Computed values

r²SCAN+rVV10 gives wurtzite-phase Al₀.₆₇Sc₀.₃₃N in which phosphorus occupies 8.33% of the anion positions (single-domain, fully relaxed Al₃₂Sc₁₆P₄N₄₄ supercell, one special quasi-random structure) (remark: not checked against measurements) a piezoelectric coefficient e33 of 1.87 C/m2, a piezoelectric coefficient e31 of -0.60 C/m2, a piezoelectric coefficient e15 of -0.23 C/m2 and a piezoelectric modulus e31,f of a laterally clamped film of -1.49 C/m2.